First-principles data

Co3Si in P6_3/mmc, #194, (10-10) slab, top layer CoSi, then 2 Co; r2SCAN; moment within spheres of topmost atoms (Co): 2.03 μB
V4SrO8 in C2/m, #12, (20-1) slab, top layer 2 O, then V and, on the other side, top layer O, then O and 2 V; r2SCAN; mean surface energy: 0.85 J/m²; mean tensile surface stress averaged over directions: 0.5 N/m
SrRuO3 in R-3c, (0001) surface, ending in half a plane of Ru over SrO3; r2SCAN; work function: 4.06 eV [measured: SrRuO3 (Pnma): work function 4.95 eV]
NiW0.625Mo0.375O4 in P2/c, random alloy; r2SCAN+U; mixing energy: -0.2 meV/atom; interaction parameter: -0.006 eV per shared site; net spin moment: 0.00 μB/atom; density: 7.09 g/cm³; volume above Vegard's law: -0.1 %